First-principles data

## ZrRhPdAu (Pmmm)
BEEF-vdW results
formation enthalpy: -0.7 eV/atom

## TiRu6P4 (P-6m2)
MS-B86bl results
formation enthalpy: -0.6 eV/atom

## orthorhombic Sn4Ru3IrLa2Ca2 (No. 42)
r2SCAN+rVV10+SOC results
formation enthalpy: -0.6 eV/atom

## orthorhombic MoW2Zr2Ta (No. 38)
PET-OMAD-S (machine-learned potential) results
formation enthalpy: 0.1 eV/atom

## orthorhombic AuPtIrHf (No. 47)
PET-OMat-S (machine-learned potential) results
formation enthalpy: -0.7 eV/atom

## orthorhombic CuNi (No. 38)
r2SCAN meta-GGA results
formation enthalpy: 0.1 eV/atom

## hexagonal AlV3C2 (No. 194)
r2SCAN+rVV10 results
formation enthalpy: -0.7 eV/atom

## LaYCu2 (Amm2)
r2SCAN+SOC results
formation enthalpy: -0.2 eV/atom

## tetragonal CoRuScP2 (No. 119)
AM05 results
remark: doubtful: it includes the strain energy of another functional's geometry
formation enthalpy: -1.0 eV/atom

## tetragonal NiZrTi2 (No. 123)
r2SCAN meta-GGA results
formation enthalpy: -0.2 eV/atom

## orthorhombic GaZn4Si (No. 47)
SG4 results
formation enthalpy: 0.1 eV/atom

## cubic V6SiAs (No. 200)
PET-MAD-S 1.6 (machine-learned potential) results
formation enthalpy: -0.5 eV/atom

## rhombohedral Al2In3Sb2As3 (No. 160)
HSE06 hybrid DFT results
formation enthalpy: -0.3 eV/atom

## monoclinic YLa3Te4F4 (No. 10)
r2SCAN meta-GGA results
formation enthalpy: -2.9 eV/atom

## tetragonal ordered In0.2Al0.8Sb (No. 82)
TPSS results
remark: doubtful: it includes the strain energy of another functional's geometry
formation enthalpy: -0.1 eV/atom

## tetragonal In3PAs2 (No. 139)
HSE06 hybrid DFT results
remark: doubtful: it includes the strain energy of another functional's geometry
formation enthalpy: -0.1 eV/atom

## trigonal SnSi6C (No. 156)
HSE06 hybrid DFT results
formation enthalpy: 0.5 eV/atom

## monoclinic Ga3Au3SSe5 (No. 8)
r2SCAN meta-GGA results
remark: doubtful: it includes the strain energy of another functional's geometry
formation enthalpy: -0.3 eV/atom

## orthorhombic Nb2TaHfC4 (No. 65)
HSE06 hybrid DFT results
formation enthalpy: -0.8 eV/atom

## tetragonal ZnPt2TiLa (No. 119)
r2SCAN+SOC results
remark: doubtful: it includes the strain energy of another functional's geometry
formation enthalpy: -0.9 eV/atom

## trigonal GaTaZrC (No. 164)
OFR2 results
formation enthalpy: -0.7 eV/atom

## Cs2CaZn2Se3S (Cm)
PET-OMat-S (machine-learned potential) results
formation enthalpy: -1.2 eV/atom

## YScB4 (Pmma), 2 + 2 superlattice
HSE06 hybrid DFT results
remark: doubtful: it includes the strain energy of another functional's geometry
formation enthalpy: -0.7 eV/atom

## tetragonal SnSrS2 (No. 123)
SCAN results
formation enthalpy: -1.4 eV/atom

## CsRbTe (F-43m)
GGA-PBEsol results
formation enthalpy: -1.0 eV/atom

## TiIr (Pmma)
GGA-PBEsol results
formation enthalpy: -0.8 eV/atom

## trigonal Nb2LuK3O8 (No. 164)
SCAN+rVV10 results
formation enthalpy: -2.9 eV/atom

## trigonal GaSbNP (No. 156)
HSE06 hybrid DFT results
formation enthalpy: 0.2 eV/atom

## hexagonal InWTaC (No. 187)
AM05 results
formation enthalpy: -0.1 eV/atom

## monoclinic NbTa3As4S4 (No. 6)
BEEF-vdW results
formation enthalpy: -0.5 eV/atom

## trigonal NbHfN2 (No. 164)
HSE06 hybrid DFT results
remark: doubtful: it includes the strain energy of another functional's geometry
formation enthalpy: -1.5 eV/atom

## orthorhombic Zr2P2TeSe (No. 44)
r2SCAN meta-GGA results
formation enthalpy: -1.1 eV/atom